First-principles data

With r2SCAN, we obtain for an O atom (bonded to 2 Ga and 1 Zn; 3.53 Å from the defect) at an O vacancy (charge 0; the missing O was bonded to 1 In and 3 Ga; nearest metals Ga at 1.8 Å, Ga at 2.3 Å, Ga at 2.3 Å, In at 2.4 Å and Ga at 3.6 Å) in amorphous InGaZnO₄ (a-InGaZnO₄) (remark: not checked against measurements; a learned potential made the glass; it may ionize in a larger cell; with the core hole its sign may differ) an initial-state O 1s binding-energy shift (relative to its element's mean in the defect-free film) of -0.19 eV and an initial-state O 1s binding-energy shift (relative to the same atom without the defect) of -0.21 eV.